We ran DFT (r2SCAN) on ordered Hf₀.₅Ti₀.₅O₂ in Cmmm, #65 and found that its magnetic moment is 0.0 μB/atom. We ran r2SCAN+rVV10 on SnY₂Rb₂Se₅ in P2₁/m, #11 and found that its calculated band gap is 1.1 eV. We ran hybrid DFT (HSE06) on InZn₂AgTe₄ in I4̄, #82 and found that its calculated band gap is 1.3 eV. When Al₃Pd₂La in C2/m, #12 is calculated with DFT-PBEsol, the mean linear thermal expansion at 300 K in the full quasi-harmonic approximation by PBEsol is 12.2 10⁻⁶/K and the share of the positive part of the expansion at 300 K that modes with a negative Grüneisen parameter cancel, by PBEsol is 0.0 %.